First-principles data

Crystal	Space group	Case	Method	Remark	Result	measured
GaCrTeO6	P4_2nm	gap: HSE06, wavelength: 270, period: 74, width: 22, height: 111	r2SCAN with the gap of HSE06, with independent particles	-	film's refractive index n at 270 nm 2.26; film's extinction coefficient k at 270 nm 0.05	-
Bi3InTa4O16	P2	-	DFT-r2SCAN	-	net moment 0.00 μB per atom	-
Pr3Cu4Si4	Immm	(112) face	DFT-r2SCAN	-	work function 3.61 eV	-
A15 Nb3Pt	-	-	DFT-r2SCAN	-	density 11.38 g/cm³; energy above competing phases -15 meV/atom; cohesive energy 6.70 eV/atom; states at Fermi level 1.36 per eV per atom	density 11.5 g/cm³
Pd2GaTe	P2_1/c	-	r2SCAN+rVV10	-	density 9.10 g/cm³; energy above competing phases 41 meV/atom; cohesive energy 4.11 eV/atom; states at Fermi level 0.32 per eV per atom	-
diamond cubic Si	Fd-3m	-	DFT-r2SCAN	-	lattice thermal conductivity in its best direction at 300 K by the Boltzmann equation in r2SCAN 159.71 W/(m K); rise in the lattice thermal conductivity in r2SCAN at 300 K with one isotope of each element 6.2 %	-
Nd2Zn2In3	Cmcm	-	DFT-r2SCAN	4f moments left out	net moment 0.00 μB per atom	-
Sc2Sn2O7	P21/c	(010) surface	DFT-r2SCAN	-	surface energy 1.25 J/m²	-
Sm4O4Se3	Amm2	-	r2SCAN+rVV10	-	density 7.19 g/cm³; energy above competing phases -15 meV/atom	Sm4O4Se3 (phase not stated): density 7.22 g/cm³ (X-ray density)
Sc6TeO12	R-3	temperature: 300	Boltzmann equation in the hybrid HSE06	-	mean lattice thermal conductivity at 300 K by the Boltzmann equation in HSE06 7.95 W/(m K); lattice thermal conductivity in its worst direction at 300 K by the Boltzmann equation in HSE06 7.16 W/(m K); ratio of the best direction's lattice thermal conductivity to the worst's at 300 K by the Boltzmann equation in HSE06 1.33; mean width of the phonons, as a share of their frequency, at 300 K by the Boltzmann equation in HSE06 1.90 %; share of the lattice thermal conductivity that is tunnelling between modes at 300 K by the Boltzmann equation in HSE06 9.00 %	-
As2Se5	Fdd2	-	r2SCAN+rVV10	-	density 4.22 g/cm³; energy above competing phases 56 meV/atom; cohesive energy 2.85 eV/atom	As2Se5 (amorphous, glass): density 4.53 g/cm³
Li4Ca3Si2N6	C2/m	no spin	DFT-r2SCAN	-	calculated band gap 2.97 eV	-